First-principles data

4H-SiC (P63mc), P on C's site next to Ti on Si's site, 4H polytype, charge +1, C3v symmetry, atom: the defect's P, with 3 Si and 1 Ti as neighbours by HSE06 at r2SCAN's lattice -> Einstein frequency along the stiffest axis (all other atoms fixed) 454 cm-1
cubic BN (F-43m, no. 216), B_i, charge +1, D2d symmetry, atom: the defect's B, with 2 N and 1 B as neighbours by DFT (r2SCAN) -> Einstein frequency along the stiffest axis (all other atoms fixed) 1321 cm-1, Einstein-oscillator wavenumber ν̃_E for one atom vibrating along its second-stiffest axis in an otherwise rigid lattice 1089 cm-1, lowest vibrational wavenumber from the single-atom partial Hessian (all other atoms frozen) 624 cm-1
ZnTe (F-43m), Al on Zn's site next to interstitial H, charge 0, C3v symmetry, atom: the defect's H, with 1 Al as neighbours by DFT (r2SCAN) -> Einstein frequency along the stiffest axis (all other atoms fixed) 1764 cm-1, Einstein-oscillator wavenumber ν̃_E for one atom vibrating along its second-stiffest axis in an otherwise rigid lattice 715 cm-1, lowest vibrational wavenumber from the single-atom partial Hessian (all other atoms frozen) 714 cm-1
molybdenite (MoS2) (P63/mmc, no. 194), P_S-O_S associate, 2H polytype, at the measured lattice, charge -1, C3v symmetry, atom: the defect's O, with 3 Mo as neighbours by DFT (r2SCAN) -> Einstein frequency along the stiffest axis (all other atoms fixed) 523 cm-1, Einstein-oscillator wavenumber ν̃_E for one atom vibrating along its second-stiffest axis in an otherwise rigid lattice 466 cm-1, lowest vibrational wavenumber from the single-atom partial Hessian (all other atoms frozen) 463 cm-1
A-type La2O3, Si_La-F_O associate, charge 0, at a 4-fold site of O, C1 but nearly Cs symmetry, atom: the defect's Si, with 3 O as neighbours by DFT (r2SCAN) -> Einstein frequency along the stiffest axis (all other atoms fixed) 476 cm-1, Einstein-oscillator wavenumber ν̃_E for one atom vibrating along its second-stiffest axis in an otherwise rigid lattice 459 cm-1, lowest vibrational wavenumber from the single-atom partial Hessian (all other atoms frozen) 367 cm-1
rutile GeO2 (P42/mnm, no. 136), Si_Ge-Al_Ge associate, charge -1, C2v symmetry, atom: the defect's Si, with 6 O as neighbours by HSE06 at r2SCAN's lattice -> Einstein frequency along the stiffest axis (all other atoms fixed) 572 cm-1
zircon (ZrSiO4), P_Si, charge -1, Cs symmetry, atom: the defect's P, with 3 O and 1 Si as neighbours by PBEsol at r2SCAN's lattice -> Einstein frequency along the stiffest axis (all other atoms fixed) 703 cm-1
sapphire (Al2O3), N_O-Ca_Al associate, charge 0, C1 symmetry, atom: the defect's N, with 1 O, 3 Al and 1 Ca as neighbours by PBEsol at r2SCAN's lattice -> Einstein frequency along the stiffest axis (all other atoms fixed) 755 cm-1